Relaxed structures from a DFT study of a Ge vacancy near the interface of HfO2/SiO2 on Si0.5Ge0.5(001) strained to Si

They can include metastable forms and reference structures, such as a clean host or a free molecule. Learned potentials proposed many of the starting structures, and made any amorphous part.

A periodic cell (Ge39H4Hf33O130Si82, charge +2), relaxed in r2SCAN:
288
Lattice="10.8885 0 0 0 10.8885 0 1.0953 -0.3708 38.3968" pbc="T T T"
O 2.842 2.742 0.085
O 8.318 8.116 0.134
Si 9.469 9.261 0.135
Si 4.034 3.851 0.16
Si 1.977 7.04 0.224
Si 1.587 1.729 0.275
Si 4.04 9.444 0.26
Si 7.482 1.796 0.423
Si 7.218 6.948 0.35
Si 9.119 3.618 0.46
Si 0.208 8.094 1.466
Si 8.469 0.033 1.595
Si 2.826 0.087 1.551
Si 5.643 2.734 1.574
Si 3.016 5.476 1.601
Ge 5.608 8.217 1.569
Ge 0.064 2.788 1.715
Si 8.303 5.397 1.735
Ge 1.524 9.504 2.921
Si 4.249 1.38 2.952
Ge 1.549 4.189 3.006
Ge 4.297 6.837 3.045
Si 9.769 6.786 2.97
Ge 7.014 9.597 2.976
Ge 9.731 1.311 3.134
Ge 6.902 4.079 3.101
Si 8.375 8.156 4.348
Si 5.585 0.022 4.4
Si 2.903 2.741 4.365
Si 2.914 8.216 4.426
Si 8.345 2.735 4.487
Si 0.175 5.485 4.465
Ge 0.231 10.827 4.512
Ge 5.595 5.472 4.557
Ge 6.969 1.354 5.824
Si 9.71 4.11 5.838
Ge 1.588 6.823 5.838
Si 4.273 9.547 5.827
Ge 9.658 9.486 5.848
Ge 1.588 1.409 5.851
Ge 4.152 4.09 5.879
Ge 7.046 6.857 5.864
Si 2.937 0.017 7.239
Si 11.039 2.749 7.243
Si 8.339 0.012 7.27
Ge 5.606 2.751 7.28
Si 8.376 5.447 7.269
Ge 11.066 8.142 7.301
Si 5.607 8.175 7.254
Si 2.899 5.496 7.363
Si 9.695 1.385 8.62
Ge 4.232 1.386 8.684
Ge 1.455 4.128 8.706
Ge 6.997 4.122 8.697
Si 4.363 6.795 8.733
Ge 9.665 6.803 8.732
Ge 6.99 9.512 8.65
Ge 1.573 9.554 8.651
Si 11.029 0.029 9.997
Si 2.923 8.138 10.035
Ge 5.612 -0.021 10.09
Si 8.303 2.667 10.057
Si 2.933 2.844 10.069
Si 8.372 8.232 10.143
Si 5.779 5.504 10.242
Ge 10.891 5.392 10.284
Ge 1.539 1.4 11.3
Ge 6.973 1.337 11.52
Si 4.309 4.148 11.498
Ge 1.532 6.848 11.467
Ge 4.268 9.459 11.475
Si 9.708 9.625 11.462
Ge 9.305 4.031 11.726
Ge 7.325 6.844 11.81
Si 2.898 0.072 12.73
Ge 10.986 2.625 12.801
Si 11.005 8.219 12.821
Si 5.608 2.74 12.894
Si 2.942 5.522 12.873
Si 8.312 -0.041 12.965
Ge 5.676 8.182 13.045
Si 9.3 6.873 13.75
Si 7.154 4.152 13.912
Ge 1.453 4.145 14.058
Ge 1.591 9.573 14.1
Si 4.195 1.358 14.2
Ge 9.711 1.26 14.346
Ge 4.207 6.831 14.451
Ge 6.981 9.607 14.569
Si 10.575 5.342 15.05
Si 2.56 2.558 15.395
Si 8.588 3.037 15.409
Si 5.987 5.66 15.529
Si 0.527 0.175 15.583
Si 3.265 8.775 15.597
Si 5.001 10.507 15.602
Si 8.235 7.851 15.718
O 9.661 4.213 15.832
O 1.527 1.412 15.929
H 11.112 6.335 16.018
O 7.048 6.781 16.035
O 7.88 2.44 16.732
O 3.096 3.314 16.707
O 5.45 5.003 16.904
H 5.227 0.088 16.997
O 2.494 8.661 17.046
O 11.21 10.264 16.98
O 9.024 8.024 17.143
Si 1.305 9.363 17.936
Si 7.856 2.673 18.348
Si 2.611 3.41 18.258
O 1.084 3.993 18.294
O 10.06 5.887 18.265
Si 5.382 4.574 18.471
Si 9.82 7.471 18.484
O 6.424 3.36 18.644
O 11.253 8.222 18.566
O 9.263 3.427 18.694
O 2.711 1.938 18.89
O 3.826 4.307 18.877
Si 10.521 4.464 18.917
O 2.022 10.277 19.043
O 7.691 1.286 19.118
O 5.979 5.64 19.536
Si 2.11 0.796 19.86
O 9.02 7.742 19.889
O 0.593 1.287 20.189
O 6.721 10.02 20.251
Si 7.607 0.481 20.52
O 10.749 4.677 20.483
O 9.187 0.192 20.809
Si 6.438 5.204 21.056
O 2.986 0.61 21.187
O 7.88 4.533 21.309
Si 10.437 1.019 21.375
Si 9.241 7.991 21.499
Hf 6.044 8.787 21.613
O 5.326 4.176 21.682
O 6.437 6.661 21.785
O 7.092 1.218 21.857
O 10.431 8.932 21.855
O 3.297 5.758 21.957
Hf 9.753 4.457 22.123
O 10.071 2.408 22.2
O 4.191 8.23 22.173
O 9.358 6.569 22.333
O 7.914 8.573 22.34
O 1.598 7.689 22.45
O 2.905 3.148 22.464
Si 3.947 4.369 22.48
O 11.119 0.277 22.642
Si 3.063 7.182 22.67
O 5.445 10.279 22.858
Hf 3.19 1.041 23.109
O 11.337 4.816 23.426
Hf 0.741 9.225 23.415
Hf 7.634 6.639 23.618
O 2.633 9.952 23.586
Hf 6.628 0.867 23.784
O 4.953 1.965 23.865
O 1.633 1.831 24.038
O 3.903 4.603 24.139
O 6.521 5.013 24.113
O 8.908 4.863 24.224
Hf 10.484 1.546 24.264
O 8.45 1.985 24.275
O 3.4 7.209 24.344
O 5.933 7.622 24.319
Hf 4.491 9.201 24.417
Hf 1.899 3.844 24.463
Hf 10.479 6.027 25.028
O 11.507 7.828 24.957
O 10.685 10.609 25.034
O 8.781 7.445 25.074
O 6.269 10.17 25.166
O 3.756 0.353 25.347
Hf 7.549 3.607 25.308
Hf 5.09 5.932 25.279
O 11.04 3.09 25.555
O 6.629 1.683 25.821
O 1.432 5.486 25.756
Hf 4.592 2.209 26.012
O 2.764 3.022 26.192
O 5.637 4.022 26.231
Hf 2.204 7.325 26.305
O 3.764 8.784 26.319
O 6.745 6.284 26.623
O 3.808 6.032 26.808
O 8.657 9.766 26.808
O 9.836 5.994 26.904
Hf 6.879 -0.237 27.03
Hf 8.35 7.588 27.073
Hf 10.573 10.426 27.085
O 1.504 0.787 27.156
O 8.04 3.759 27.205
O 1.33 9.127 27.166
Hf 3.07 10.484 27.197
O 9.97 1.459 27.328
Hf 0.985 2.727 27.447
O 4.733 0.906 27.648
O 6.545 8.835 27.856
Hf 6.553 4.923 28.188
O 10.025 7.943 28.318
O 1.979 6.901 28.368
O 7.305 1.138 28.477
O 10.432 3.916 28.509
O 2.285 3.795 28.623
Hf 8.918 2.497 28.673
O 4.949 3.677 28.761
Hf 3.425 5.479 28.789
O 8.072 6.173 28.849
Hf 10.003 5.861 29.044
O 5.268 6.401 29.148
O 2.822 9.718 29.161
O 10.667 10.336 29.176
Hf 0.882 8.517 29.274
Hf 5.639 1.88 29.498
O 0.966 1.873 29.666
O 7.339 3.467 29.709
Hf 5.816 8.341 29.684
O 5.446 10.491 29.965
O 3.772 1.511 30.211
O 11.104 6.95 30.429
Hf 2.402 2.976 30.501
O 9.308 1.872 30.577
O 2.945 5.128 30.686
O 7.425 8.215 30.681
Hf 3.64 10.364 30.817
Hf 10.939 0.494 30.884
O 9.578 4.655 31.065
O 4.455 8.476 31.203
O 0.978 9.368 31.191
O 5.9 2.496 31.557
Hf 7.97 3.239 31.689
O 1.99 0.863 31.923
O 1.109 3.698 31.968
Si 7.755 8.416 32.247
Si 10.626 4.505 32.273
O 3.555 3.396 32.378
O 7.128 4.918 32.415
Hf 11.205 7.874 32.432
O 9.216 7.858 32.528
O 9.932 0.093 32.592
O 2.438 7.223 32.577
O 7.503 9.962 32.634
Si 4.877 2.608 32.824
Hf 2.56 5.194 32.751
O 11.278 5.822 32.935
O 7.865 1.722 32.966
O 3.265 9.847 33.019
O 6.552 7.593 33.073
Si 8.459 0.253 33.23
O 4.298 1.14 33.238
Hf 4.107 7.962 33.249
Si 2.792 0.482 33.303
O 4.772 5.95 33.261
O 9.832 3.583 33.394
Si 6.421 5.943 33.405
O 5.469 3.327 34.177
O 11.241 8.705 34.259
O 1.969 0.78 34.635
O 2.475 5.198 34.734
O 7.222 5.846 34.839
O 8.317 0.069 34.866
Si 10.031 3.435 35.039
O 3.472 7.622 35.139
O 11.547 2.88 35.436
O 8.84 2.517 35.609
O 9.689 4.911 35.602
O 9.303 7.463 35.611
O 3.526 2.533 35.704
Si 5.149 2.793 35.688
Si 2.495 6.458 35.734
Si 10.807 8.125 35.681
O 6.24 1.575 35.849
Si 1.994 1.948 35.757
Si 8.532 6.048 35.779
Si 7.853 1.247 35.858
O 11.883 6.988 36.09
O 5.471 3.777 36.974
O 10.841 9.202 36.956
O 1.897 1.244 37.234
O 2.926 5.884 37.219
O 7.93 5.95 37.305
O 8.164 0.78 37.383
H 5.739 9.638 37.425
H 10.708 3.706 37.547
O 4.019 7.948 38.266

A periodic cell (Ge39H4Hf33O130Si82, net moment 2 μB), relaxed in r2SCAN:
288
Lattice="10.8885 0 0 0 10.8885 0 1.0953 -0.3708 38.3968" pbc="T T T"
O 2.851 2.739 0.008
O 8.318 8.114 0.055
Si 9.466 9.263 0.142
Si 4.038 3.853 0.164
Si 1.973 7.046 0.242
Si 4.038 9.43 0.232
Si 1.597 1.732 0.271
Si 7.218 6.957 0.349
Si 7.487 1.801 0.429
Si 9.118 3.613 0.44
Si 0.206 8.099 1.442
Si 2.834 0.085 1.5
Si 5.649 2.743 1.548
Ge 5.606 8.216 1.53
Si 8.479 0.036 1.571
Si 3.029 5.481 1.579
Ge 0.074 2.792 1.675
Si 8.309 5.403 1.693
Si 4.255 1.374 2.915
Si 9.766 6.786 2.945
Ge 1.542 9.508 2.891
Ge 7.018 9.592 2.943
Ge 1.551 4.191 2.979
Ge 4.323 6.832 3.03
Ge 9.752 1.316 3.109
Ge 6.927 4.08 3.077
Si 5.587 0.014 4.346
Si 2.913 2.739 4.307
Si 8.386 8.167 4.303
Si 8.358 2.723 4.431
Si 0.177 5.486 4.416
Si 2.93 8.216 4.359
Ge 5.63 5.478 4.508
Ge 0.257 10.837 4.453
Ge 6.978 1.337 5.771
Ge 1.615 1.404 5.809
Ge 4.179 4.082 5.807
Si 9.722 4.096 5.795
Ge 1.587 6.839 5.767
Ge 7.069 6.869 5.831
Si 4.276 9.546 5.78
Ge 9.677 9.507 5.795
Si 2.956 0.016 7.201
Si 8.355 0.012 7.202
Ge 5.606 2.72 7.181
Si 11.059 2.731 7.192
Si 8.398 5.447 7.208
Si 2.908 5.497 7.225
Si 5.619 8.193 7.201
Ge 11.091 8.173 7.203
Ge 4.266 1.375 8.647
Si 9.698 1.38 8.58
Ge 1.542 4.106 8.593
Ge 6.986 4.091 8.587
Si 4.302 6.81 8.607
Ge 9.727 6.818 8.628
Ge 7.021 9.517 8.617
Ge 1.576 9.563 8.612
Si 10.999 -0.007 9.967
Si 8.36 2.746 9.993
Si 2.945 2.815 10.017
Si 5.657 5.453 10.025
Si 2.952 8.163 9.983
Ge 5.689 0.027 10.061
Ge 11.037 5.426 10.087
Si 8.37 8.145 10.066
Ge 1.503 1.41 11.245
Ge 1.578 6.853 11.42
Ge 4.347 9.467 11.41
Si 9.683 9.545 11.434
Ge 7.05 1.415 11.504
Si 4.311 4.135 11.452
Ge 9.39 4.308 11.481
Ge 7.23 6.564 11.482
Si 2.922 0.088 12.666
Ge 10.935 2.756 12.7
Si 2.97 5.524 12.819
Si 11.044 8.193 12.792
Si 8.341 -0.046 12.908
Si 5.64 2.778 12.888
Ge 5.794 8.048 12.919
Ge 1.529 4.096 14.008
Ge 1.6 9.609 14.034
Si 4.247 1.337 14.147
Si 9.665 6.868 14.134
Ge 9.73 1.314 14.246
Si 6.892 4.08 14.368
Ge 4.22 6.874 14.371
Ge 7.036 9.518 14.463
Si 10.839 5.24 15.302
Si 2.626 2.525 15.361
Si 0.536 0.205 15.507
Si 8.662 3 15.475
Si 3.259 8.795 15.511
Si 5.052 10.446 15.486
Si 5.845 5.753 15.657
Si 8.251 7.834 15.766
O 1.569 1.403 15.91
O 9.78 4.124 15.931
O 7.053 6.771 16.074
H 0.669 5.921 16.404
O 3.088 3.317 16.706
O 8.156 2.23 16.827
H 5.318 0.008 16.884
O 11.206 10.284 16.919
O 2.499 8.691 16.992
O 5.126 5.436 17.085
O 8.935 8.057 17.254
Si 1.295 9.375 17.866
Si 7.874 2.73 18.338
Si 2.611 3.372 18.255
O 6.493 3.57 18.263
O 10.053 5.904 18.329
O 1.089 3.975 18.365
Si 5.321 4.661 18.476
Si 9.808 7.494 18.511
O 11.244 8.242 18.535
O 9.255 3.462 18.817
O 2.691 1.885 18.862
O 3.833 4.198 18.96
Si 10.532 4.484 18.965
O 1.978 10.252 19.041
O 7.478 1.5 19.284
O 5.938 5.594 19.648
Si 2.092 0.767 19.847
O 9.03 7.75 19.944
O 0.595 1.297 20.218
O 6.697 10.077 20.308
O 10.768 4.72 20.538
Si 7.561 0.553 20.577
O 9.158 0.266 20.765
Si 6.415 5.193 21.145
O 2.965 0.604 21.192
Si 10.418 1.043 21.382
O 7.864 4.537 21.394
Si 9.23 7.998 21.54
Hf 6.033 8.806 21.639
O 5.322 4.153 21.779
O 6.419 6.666 21.849
O 10.405 8.955 21.9
O 7.104 1.221 21.968
O 3.293 5.763 21.991
Hf 9.753 4.473 22.147
O 10.059 2.425 22.23
O 4.181 8.238 22.207
O 9.354 6.586 22.393
O 7.894 8.58 22.375
O 2.88 3.152 22.499
Si 3.922 4.37 22.525
O 1.584 7.698 22.476
O 11.073 0.285 22.66
Si 3.049 7.19 22.696
O 5.427 10.283 22.901
Hf 3.178 1.042 23.11
Hf 0.725 9.238 23.444
O 11.324 4.821 23.469
O 2.616 9.963 23.607
Hf 7.619 6.646 23.66
Hf 6.61 0.858 23.858
O 4.932 1.963 23.907
O 1.62 1.817 24.059
O 6.505 5.017 24.146
O 3.872 4.607 24.182
Hf 10.466 1.544 24.283
O 8.439 1.988 24.331
O 8.893 4.874 24.273
O 3.381 7.214 24.371
O 5.915 7.625 24.368
Hf 1.876 3.833 24.498
Hf 4.471 9.201 24.451
O 11.497 7.833 24.982
Hf 10.464 6.038 25.059
O 8.768 7.462 25.113
O 10.667 10.605 25.057
O 6.252 10.156 25.216
Hf 7.536 3.614 25.337
Hf 5.074 5.932 25.31
O 3.747 0.34 25.382
O 11.03 3.079 25.582
O 1.413 5.485 25.791
O 6.612 1.679 25.869
Hf 4.573 2.204 26.044
O 2.747 3.014 26.224
O 5.62 4.018 26.256
Hf 2.189 7.322 26.334
O 3.748 8.778 26.354
O 6.735 6.277 26.648
O 3.793 6.03 26.833
O 8.635 9.774 26.847
O 9.823 5.999 26.933
Hf 6.851 -0.24 27.081
Hf 8.332 7.591 27.108
Hf 10.555 10.424 27.112
O 1.487 0.779 27.172
O 8.029 3.761 27.23
O 1.313 9.123 27.193
Hf 3.052 10.478 27.228
O 9.956 1.456 27.356
Hf 0.971 2.719 27.481
O 4.723 0.894 27.675
O 6.527 8.82 27.88
Hf 6.542 4.919 28.215
O 10.005 7.949 28.346
O 1.975 6.906 28.395
O 7.298 1.137 28.514
O 10.422 3.917 28.526
O 2.273 3.795 28.642
Hf 8.909 2.498 28.701
O 4.937 3.671 28.778
Hf 3.411 5.475 28.816
O 8.056 6.175 28.872
Hf 9.988 5.858 29.076
O 5.257 6.391 29.17
O 2.802 9.723 29.191
O 10.652 10.337 29.197
Hf 0.865 8.515 29.303
Hf 5.63 1.884 29.528
O 0.957 1.87 29.67
O 7.331 3.472 29.727
Hf 5.799 8.33 29.711
O 5.443 10.487 29.982
O 3.761 1.509 30.219
O 11.099 6.94 30.439
Hf 2.39 2.972 30.522
O 9.309 1.882 30.596
O 2.939 5.116 30.703
O 7.413 8.203 30.692
Hf 3.64 10.365 30.842
Hf 10.931 0.493 30.908
O 9.568 4.668 31.059
O 4.436 8.471 31.21
O 0.948 9.363 31.212
O 5.881 2.51 31.563
Hf 7.96 3.245 31.718
O 1.978 0.859 31.923
O 1.087 3.691 31.971
Si 10.607 4.504 32.276
Si 7.741 8.404 32.261
O 3.531 3.383 32.394
O 7.107 4.929 32.403
O 9.201 7.843 32.528
Hf 11.193 7.87 32.467
O 9.911 0.094 32.599
O 2.423 7.215 32.583
O 7.492 9.952 32.631
Si 4.862 2.604 32.839
Hf 2.542 5.186 32.78
O 7.834 1.706 32.949
O 11.263 5.814 32.944
O 3.244 9.839 33.018
O 6.53 7.591 33.079
Si 8.437 0.247 33.241
O 4.291 1.12 33.208
Si 2.779 0.477 33.311
O 4.754 5.945 33.263
Hf 4.086 7.953 33.279
O 9.791 3.579 33.373
Si 6.404 5.938 33.416
O 5.464 3.323 34.174
O 11.221 8.719 34.261
O 1.952 0.776 34.629
O 2.467 5.197 34.742
O 7.21 5.84 34.832
O 8.29 0.065 34.865
Si 10.008 3.43 35.036
O 3.446 7.613 35.138
O 11.531 2.875 35.387
O 8.808 2.512 35.571
O 9.674 4.915 35.566
O 9.285 7.465 35.573
O 3.509 2.54 35.652
Si 5.136 2.797 35.701
Si 10.784 8.136 35.693
O 6.217 1.565 35.83
Si 1.981 1.95 35.757
Si 8.52 6.052 35.785
Si 2.471 6.45 35.762
Si 7.83 1.242 35.872
O 11.852 6.976 36.052
O 10.842 9.211 36.943
O 5.47 3.79 36.956
O 1.892 1.247 37.216
O 2.895 5.879 37.227
O 7.921 5.948 37.292
O 8.16 0.782 37.375
H 5.738 9.611 37.386
H 10.682 3.668 37.504
O 4.012 7.942 38.21

A periodic cell (Ge39H4Hf33O130Si82, charge +1, net moment 1 μB), relaxed in r2SCAN:
288
Lattice="10.8885 0 0 0 10.8885 0 1.0953 -0.3708 38.3968" pbc="T T T"
O 2.898 2.623 0.029
O 8.373 8.002 0.095
Si 9.496 9.175 0.15
Si 4.064 3.759 0.164
Si 2.003 6.956 0.227
Si 1.624 1.638 0.256
Si 4.09 9.333 0.257
Si 7.509 1.711 0.421
Si 7.25 6.862 0.352
Si 9.156 3.511 0.454
Si 0.243 8.005 1.456
Si 2.865 10.871 1.516
Si 5.678 2.646 1.563
Si 3.043 5.372 1.579
Ge 5.649 8.11 1.566
Si 8.493 10.824 1.576
Ge 0.109 2.678 1.695
Si 8.339 5.295 1.706
Si 4.297 1.263 2.928
Ge 1.587 9.392 2.908
Ge 1.595 4.071 2.992
Ge 4.356 6.699 3.029
Si 9.807 6.673 2.951
Ge 7.063 9.483 2.968
Ge 9.787 1.188 3.114
Ge 6.965 3.966 3.093
Si 2.957 2.619 4.336
Si 8.43 8.045 4.329
Si 0.21 5.358 4.43
Si 2.972 8.076 4.382
Si 5.629 10.784 4.373
Si 8.391 2.591 4.451
Ge 5.665 5.358 4.542
Ge 0.289 10.708 4.483
Ge 7.045 1.184 5.807
Ge 1.654 1.277 5.828
Ge 4.248 3.933 5.842
Si 9.755 3.961 5.798
Ge 1.639 6.681 5.785
Si 4.331 9.397 5.785
Ge 9.732 9.353 5.832
Ge 7.106 6.759 5.863
Ge 5.68 2.564 7.237
Si 11.072 2.591 7.204
Si 8.438 5.311 7.218
Si 2.996 10.733 7.186
Si 2.965 5.344 7.261
Ge 0.253 8.002 7.251
Si 5.67 8.084 7.264
Si 8.412 10.733 7.266
Ge 4.346 1.133 8.629
Si 9.755 1.218 8.628
Ge 1.576 3.94 8.586
Ge 7.061 3.967 8.621
Si 4.346 6.681 8.639
Ge 1.626 9.415 8.628
Ge 9.771 6.638 8.67
Ge 7.101 9.365 8.731
Si 2.942 2.524 9.911
Si 8.407 2.58 10.02
Si 5.676 5.295 10.032
Si 3 8.048 10.022
Si 11.067 10.708 10.02
Ge 11.148 5.291 10.118
Si 8.462 7.949 10.169
Ge 5.749 10.786 10.194
Si 4.238 3.883 11.247
Ge 1.679 1.106 11.317
Ge 9.74 3.884 11.475
Ge 1.6 6.784 11.477
Ge 4.419 9.255 11.514
Si 9.748 9.418 11.522
Ge 7.048 1.439 11.625
Ge 7.176 6.422 11.556
Si 2.974 5.249 12.633
Ge 11.152 2.414 12.732
Si 3.095 -0.115 12.79
Si 8.361 -0.112 12.926
Si 5.569 2.963 12.937
Ge 5.774 7.795 12.985
Si 11.095 8.082 12.96
Si 8.445 4.976 13.185
Ge 1.581 3.971 13.981
Ge 4.894 5.636 13.969
Si 4.342 1.341 14.209
Ge 1.835 9.366 14.237
Ge 9.787 1.178 14.32
Si 9.662 6.698 14.286
Ge 7.036 9.422 14.415
Si 8.815 3.181 15.279
Si 2.688 2.489 15.41
Si 11.061 5.223 15.391
Si 0.66 0.093 15.585
Si 5.213 10.505 15.585
Si 8.124 7.794 15.828
O 1.637 1.349 15.928
Si 3.566 8.726 15.913
O 10.014 4.061 15.974
Si 5.101 6.738 16.057
O 6.726 7.002 16.216
O 7.87 2.666 16.512
H 1.012 5.81 16.458
O 3.07 3.341 16.742
H 5.688 0.103 16.912
O 11.271 10.271 17.024
O 8.881 8.089 17.254
O 2.634 8.791 17.283
O 4.688 5.905 17.373
Si 1.31 9.387 18.039
Si 7.651 2.955 18.123
O 6.283 3.839 18.075
O 10.017 5.932 18.206
Si 2.52 3.374 18.277
O 0.979 3.935 18.331
Si 5.108 4.859 18.532
Si 9.772 7.505 18.497
O 9.082 3.556 18.646
O 11.226 8.211 18.56
O 2.619 1.869 18.837
Si 10.413 4.496 18.873
O 3.69 4.229 19.032
O 7.277 1.691 19.07
O 1.852 10.269 19.266
O 5.819 5.688 19.713
Si 2.023 0.848 19.931
O 8.973 7.748 19.91
O 6.619 10.251 20.214
O 11.444 1.449 20.28
Si 7.427 0.781 20.427
O 10.615 4.749 20.444
O 9.039 0.54 20.599
O 2.943 0.736 21.238
Si 6.35 5.299 21.191
Si 10.294 1.194 21.361
O 7.807 4.655 21.399
Si 9.195 8.089 21.493
Hf 6.006 8.955 21.563
O 6.977 1.411 21.846
O 5.278 4.24 21.821
O 10.393 9.045 21.768
O 6.374 6.789 21.859
O 3.273 5.875 21.966
Hf 9.7 4.592 22.13
O 9.982 2.561 22.238
O 4.169 8.357 22.202
O 7.862 8.715 22.296
O 9.319 6.709 22.393
O 1.562 7.814 22.42
O 2.817 3.272 22.522
Si 3.871 4.482 22.541
O 10.848 0.362 22.643
Si 3.024 7.304 22.666
O 5.415 10.392 22.844
Hf 3.126 1.158 23.153
O 11.281 4.942 23.434
Hf 11.554 9.335 23.382
Hf 7.57 6.761 23.65
O 2.545 10.07 23.577
Hf 6.562 0.999 23.777
O 4.889 2.088 23.899
O 1.516 1.906 24.007
O 6.462 5.13 24.13
O 3.812 4.731 24.187
Hf 10.385 1.629 24.283
O 8.366 2.09 24.279
O 8.846 4.974 24.252
O 3.343 7.325 24.34
O 5.884 7.733 24.389
Hf 4.443 9.302 24.401
Hf 1.813 3.93 24.476
O 11.456 7.93 24.923
O 10.634 -0.202 25.041
Hf 10.416 6.138 25.032
O 8.729 7.561 25.102
O 6.213 10.282 25.151
O 3.696 0.447 25.339
Hf 7.486 3.717 25.321
Hf 5.037 6.038 25.304
O 10.976 3.184 25.564
O 6.57 1.78 25.837
O 1.368 5.586 25.763
Hf 4.545 2.297 26.046
O 2.699 3.088 26.181
O 5.576 4.117 26.237
Hf 2.148 7.419 26.29
O 3.715 8.877 26.306
O 6.708 6.345 26.643
O 3.746 6.131 26.812
O 8.6 9.846 26.822
O 9.784 6.079 26.913
Hf 6.812 -0.166 27.027
Hf 8.293 7.667 27.098
Hf 10.519 10.494 27.084
O 1.452 0.855 27.15
O 7.99 3.828 27.214
O 1.274 9.192 27.165
Hf 3.017 10.555 27.201
O 9.919 1.529 27.314
Hf 0.931 2.793 27.447
O 4.696 0.944 27.645
O 6.49 8.895 27.848
Hf 6.506 4.979 28.207
O 9.961 8.015 28.342
O 1.928 6.977 28.364
O 7.266 1.195 28.475
O 10.384 3.978 28.507
O 2.243 3.862 28.607
Hf 8.873 2.556 28.675
O 4.909 3.702 28.745
Hf 3.359 5.556 28.782
O 8.021 6.229 28.869
Hf 9.952 5.919 29.052
O 5.215 6.448 29.145
O 2.775 9.78 29.157
O 10.63 10.403 29.173
Hf 11.717 8.574 29.278
Hf 5.607 1.926 29.508
O 0.933 1.935 29.654
O 7.301 3.52 29.716
Hf 5.775 8.388 29.684
O 5.414 10.533 29.965
O 3.735 1.551 30.196
O 11.069 6.991 30.422
Hf 2.379 3.028 30.483
O 9.278 1.92 30.569
O 2.917 5.171 30.675
O 7.383 8.241 30.675
Hf 3.608 10.404 30.817
Hf 10.912 0.547 30.881
O 9.548 4.692 31.068
O 4.415 8.512 31.191
O 0.933 9.406 31.19
O 5.873 2.525 31.552
Hf 7.945 3.273 31.699
O 1.96 0.891 31.908
O 1.086 3.73 31.953
Si 7.721 8.443 32.241
Si 10.6 4.529 32.273
O 3.536 3.429 32.359
O 7.097 4.951 32.404
Hf 11.175 7.905 32.44
O 9.185 7.891 32.513
O 9.9 0.124 32.572
O 2.409 7.25 32.57
O 7.47 9.994 32.605
Hf 2.534 5.221 32.748
Si 4.848 2.632 32.821
O 11.25 5.849 32.93
O 7.835 1.744 32.954
O 3.228 9.867 33.005
O 6.525 7.624 33.074
Si 8.429 0.275 33.215
O 4.265 1.157 33.2
O 4.747 5.978 33.248
Si 2.759 0.503 33.291
Hf 4.072 7.985 33.259
O 9.816 3.587 33.381
Si 6.396 5.971 33.406
O 5.449 3.33 34.173
O 11.213 8.711 34.265
O 1.938 0.784 34.619
O 2.467 5.191 34.715
O 8.302 0.064 34.841
O 7.202 5.858 34.83
Si 10.02 3.425 35.036
O 3.445 7.615 35.132
O 11.54 2.875 35.42
O 8.83 2.498 35.591
O 9.673 4.902 35.581
O 9.284 7.45 35.596
O 3.515 2.524 35.677
Si 5.142 2.776 35.688
Si 2.479 6.437 35.737
Si 10.789 8.108 35.688
O 6.232 1.552 35.816
Si 1.984 1.938 35.76
Si 8.515 6.036 35.779
Si 7.845 1.228 35.855
O 11.862 6.955 36.057
O 5.481 3.739 36.973
O 10.849 9.162 36.967
O 1.907 1.203 37.213
O 2.909 5.835 37.2
O 7.918 5.903 37.294
O 8.165 0.738 37.361
H 5.803 9.515 37.42
H 10.73 3.58 37.528
O 4.071 7.84 38.244
